Calculated properties

[HSE06 with spin-orbit coupling] AgGaTe2 (I-42d): m*_DOS,e (n side) = 0.16 m0, calculated difference between the lowest direct and fundamental band gaps (E_dir − Eg) = 0.00 eV